First-principles data

Compound; Symmetry; Case; Functional; Remark; Result
unsupported 5-cation-layer (111) slab cleaved from ferroelectric o-Hf0.5Zr0.5O2 (Pca21); -; polar axis c, Hf and Zr in alternate planes, with 5 H2O taken up on each face per 45 Å² cell; r2SCAN+rVV10; "not checked against measurements; some molecules are loosely bound and turn easily; sensitive to the arrangement of H; the k-mesh can miss a band edge"; "electron affinity (from the bulk band edge, polarization's positive face) 0.05 eV; electron affinity (from the bulk band edge, polarization's negative face) 2.66 eV"
MoCl4(g) + 2 CH3CH(CH3)OH(g) → Mo(s) + 2 CH3C(CH3)O(g) + 4 HCl(g); -; -; RPBE//rev-vdW-DF2; this method missed its lab check, putting depositions too far uphill; "electronic reaction energy 1.87 eV; reaction free energy with each gas at 1 bar (200 °C) -0.59 eV; reaction free energy with each gas at 1 bar (300 °C) -1.00 eV; reaction free energy with each gas at 1 bar (400 °C) -1.42 eV"
the gas-phase reaction Si(CH3)2(N(CH3)2)2 + cyclo[NHSiH2NHSiH2] → Si(CH3)2(N(CH3)2)(NHSiH2NHSiH2N(CH3)2); -; "second reactant: a molecular model of a silazane ring of two Si; surface modeled: silicon nitride"; r2SCAN-D4//ωB97X-D3(BJ); "not checked against measurements; a structure keeps a stray imaginary mode"; activation enthalpy at 298 K (from separated reactants, singlet path) 40.9 kJ/mol
Ru; P63/mmc; H trapped at a vacancy, H next to 3 Ru; RPBE on rescaled r2SCAN geometries; -; "binding energy of interstitial H to the vacancy (positive if they attract, without zero-point energy) 0.44 eV; binding energy of interstitial H to the vacancy (positive if they attract, with zero-point energy from r2SCAN) 0.45 eV"
HF-exposed hydroxylated m-ZrO2(-111) (starting surface 4.5 bridging OH/nm², HF uptake 3.0 per nm²); -; removal of one surface atom as H2O(g), 1.33 nm² cell; rev-vdW-DF2//r2SCAN+rVV10; "not checked against measurements; a rebuilt layer, which a real surface needn't reach; an upper bound"; removal energy (at the easiest site found, with any ligands taken from the surface) 1.09 eV
Cu(111) whose terrace holds 1.1 I atoms per nm²; -; etch step *CuI + *I → CuI2(g) (the Cu is an adatom, and takes I from the terrace), 0.88 nm² cell; r2SCAN+rVV10; "not checked against measurements; the open-shell product is less sure"; "reaction energy (to the separated products) 3.78 eV; desorption energy of the gaseous product 3.95 eV"
Re(0001) whose terrace holds 1.0 F atoms per nm²; -; etch step *ReF + *F → ReF2(g) (the Re is an adatom, and takes F from the terrace), 1.05 nm² cell; r2SCAN+rVV10; "not checked against measurements; a higher saddle may lie on the way"; "activation barrier 0.72 eV; reverse barrier (from the adsorbed products) 0.74 eV"
SnZnCa; P63mc; r2SCAN structure; r2SCAN + Boltzmann transport with a constant mean free path; not checked against measurements; "transverse orbital magnetoresistance Δρ/ρ (averaged over three axes, with field times mean free path at 100 T nm) 2.1 %; transverse orbital magnetoresistance Δρ/ρ (averaged over three axes, with field times mean free path at 1000 T nm) 120 %; longitudinal orbital magnetoresistance Δρ/ρ (averaged over three axes, with field times mean free path at 100 T nm) 0.28 %; longitudinal orbital magnetoresistance Δρ/ρ (averaged over three axes, with field times mean free path at 1000 T nm) 6.3 %"
the aqueous cleavage of the Ti-N bond of Ti(OH)3-NH2 (a cluster model of the oxidised surface of a nitride of Ti) by HF; -; 3 further explicit waters, etchant at 1 mol/L, a path on which the metal first binds the new group; ωB97M-V/SMD//B3LYP-D4; "this method missed its lab check; the metal has fewer neighbors than in many solids, so may react far more easily than its film; the metal may hold too few waters; ωB97M-V's barriers on metals are below measured ones"; "Gibbs energy barrier at 25 °C (largest rise from the reactants or any minimum reached first) 33.1 kJ/mol; log10 of the Eyring rate per bond in s⁻¹ (25 °C, 1 mol/L of etchant) 7.0"
silicon; -; cobalt substitutional, charge +1, no free-carrier scattering, 1e20 defects/cm³; r2SCAN + T-matrix and Boltzmann transport; this method missed its lab check on dopants that give free carriers; "reduction of the lattice thermal conductivity at 300 K 45 %; added thermal resistivity at 300 K 4.9 m K/kW"
Si–C bond cleavage by aqueous OH⁻ in the low-k organosilicate cluster model Si(OH)2F-CH3; -; 3 further explicit waters, etchant at 1 mol/L, associative path; DLPNO-CCSD(T)/CBS//B3LYP-D4 plus ωB97M-V/SMD solvation; this method missed its lab check; "Gibbs energy barrier at 25 °C (largest rise from the reactants or any minimum reached first) 136.9 kJ/mol; log10 of the Eyring rate per bond in s⁻¹ (25 °C, 1 mol/L of etchant) -11.2"
amorphous indium-zinc oxide (2:1 In:Zn); -; "O atom (bonded to 2 In and 1 Zn; to 2 In and 2 Zn without the defect; 2.07 Å from the defect) at interstitial H (charge +1; as a hydroxyl; nearest metals In at 2.6 Å, In at 2.6 Å, Zn at 2.7 Å, Zn at 2.8 Å and Zn at 3.0 Å)"; LAK on r2SCAN geometries; "such values missed their lab check; a learned potential made the glass; includes a lasting rearrangement of the glass"; quadrupole coupling C_Q of ¹⁷O 2.74 MHz
gas-phase reaction WCl5 + cyclo[OSiH2OSiH2OSiH2] → W(OSiH2OSiH2OSiH2Cl)Cl4; -; "second reactant: a molecular model of a siloxane ring of three Si; surface modeled: silica"; transition-state theory with Eckart tunneling on ωB97M-V//ωB97X-D3(BJ); "not checked against measurements; strong spin-orbit coupling is left out"; "log10 of the reaction probability per collision (100 °C, high-pressure limit) -10.4; log10 of the reaction probability per collision (200 °C, high-pressure limit) -9.4; log10 of the reaction probability per collision (300 °C, high-pressure limit) -8.7; log10 of the reaction probability per collision (400 °C, high-pressure limit) -8.1"
amorphous Si3N4, surface groups: 4.3 NH2/nm² + 4.3 NH/nm²; -; inhibitor layer of imidazole (bound by imidazole → C3H3N2* + H*, opening a bond of the surface), 1.16 nm² cell; optB88-vdW//r2SCAN+rVV10; "r2SCAN+rVV10 missed its lab check on layers' densities and losses; one more molecule would fit; one patch of a glass that a learned potential made; sensitive to the site; the slab has a lower form; this layer may not form"; saturation coverage (until sites run out or further molecules gain over 0.7 eV less than the first) 1.7 molecules per nm²
Zr2Si; I4/mcm; Zr vacancy; RPBE + dilute-defect thermodynamics with r2SCAN vibrations; the same calculation in r2SCAN missed its lab check on diffusion in compounds; "log10 of the equilibrium concentration per lattice site at 400 °C (stoichiometric crystal) -24.9; log10 of the equilibrium concentration per lattice site at 400 °C (0.2 at.% excess Si) -20.3; log10 of the equilibrium concentration per lattice site at 400 °C (0.2 at.% excess Zr) -31.2"
gallium nitride; -; antisite nitrogen on the gallium sublattice, charge -1, spin 1/2, about Cs symmetry, nucleus: Ga with 4 N at 1.93 to 2.14 Å, 3.08 Å from the atom with the most spin, mean of 2 alike; r2SCAN on HSE06 geometries; -; "quadrupole coupling eQVzz/h of ⁶⁹Ga 23.6 MHz; net spin on the atom (in its Voronoi cell) 0.005 electrons"
Sb_ad on free-standing ML 2H-MoSe2; -; -; r2SCAN+rVV10; not checked against measurements; formation energy when neutral (from solid Sb) 2.51 eV
Sn5Ba3; Cmcm; r2SCAN structure, axes b < a < c; LAK + Boltzmann transport with a constant relaxation time; the same calculation in r2SCAN missed its lab check on Hall coefficients for a constant mean free path; "ordinary weak-field Hall coefficient at 295 K (negative if electron-like) (field along a) 10.2 ×10⁻¹⁰ m³/C; ordinary weak-field Hall coefficient at 295 K (negative if electron-like) (field along b) 12.8 ×10⁻¹⁰ m³/C; ordinary weak-field Hall coefficient at 295 K (negative if electron-like) (field along c) -3.15 ×10⁻¹⁰ m³/C; ordinary weak-field Hall coefficient at 295 K (negative if electron-like) (averaged over directions) 6.63 ×10⁻¹⁰ m³/C"
XeF2(ads) on bare α-phase Al2O3(0001); -; coverage 0.73 per nm², intact; r2SCAN+rVV10; at best metastable, as a reacted form is lower in r2SCAN+rVV10; "net Bader charge on the adsorbate -0.10 e; vacuum level shift on adsorption -0.02 eV"
rutile TiO2; P42/mnm; Ag on Ti's site, net spin 0 μB at charge -1 and 1 μB at charge -2, in a metastable form at charge -2; DD-r2SCAN; "the spin is unsure; depends on the cell's size"; "mass-weighted displacement ΔQ between the charge states (-1/-2) 2.86 amu^½ Å; largest displacement of an atom between the charge states (-1/-2) 0.26 Å"
am-InGaZnO4; -; O atom (neighbours Ga at 1.88 Å (which has 5 O), Zn at 2.00 Å (5 O), In at 2.10 Å (5 O), In at 2.17 Å (5 O)), defect-free, quenched sample 1; r2SCAN; "not checked against measurements; a learned potential made the glass"; initial-state O 1s binding-energy shift (relative to its element's mean in the defect-free film) -0.32 eV
amorphous SiO2 film surface with an areal OH density of 4.1/nm²; -; "reaction [C7H17NO2Si]H* + MoCl5 → [C7H17NO2Si]MoCl4* + HCl at a full inhibitor layer of (3-aminopropyl)triethoxysilane (bound by APTES + H* → SiC7H18NO2* + C2H6O; 1.4 per nm²), less one molecule per cell,, 1.45 nm² cell"; r2SCAN+rVV10; "not checked against measurements; an unconfirmed saddle; one patch of a glass that a learned potential made; the slab has a lower form"; "transition-state energy (relative to the separated reactants) 0.03 eV; activation barrier (from the adsorbed state) 1.50 eV"
Ta(HCl)(NH2)Cl adsorbed on (10-11)-oriented ε-TaN terminated by nitrogen atoms; -; -; optB88-vdW//rev-vdW-DF2; "the same calculation in rev-vdW-DF2 missed its lab check; some starts fell apart, so it may be short-lived"; formation energy (against Ta(s), HCl(g), NH3(g) and H2(g)) -3.76 eV
gaseous ZnH(NEtMe); -; name: (ethylmethylamido)hydridozinc; ωB97M-V without VV10//ωB97X-D3(BJ); not checked against measurements; mean static electronic polarizability 11.2 Å³